## amorphous InGaZnO₄, O atom (bonded to 2 In and 1 Ga; to 3 In and 1 Ga without the defect; 2.89 Å from the defect) at an O vacancy holding one H (charge -1; as H on metal; the missing O was bonded to 1 In, 2 Ga and 1 Zn; nearest metals Ga at 2.0 Å, Zn at 2.0 Å, Ga at 2.2 Å, In at 2.4 Å and Zn at 3.3 Å)
r²SCAN results
remark: such values missed their lab check; a learned potential made the glass; it may ionize in a larger cell; metals trap two of the electrons, and in HSE06 such forms are almost never as stable as charge +1
¹⁷O quadrupolar coupling constant C_Q: -4.91 MHz
asymmetry parameter of the nuclear quadrupole interaction: 0.71